DFT results

- half-Heusler HfRuSb (110) surface, film thickness 17.7 Å: LDA calculated band-gap energy 0.00 eV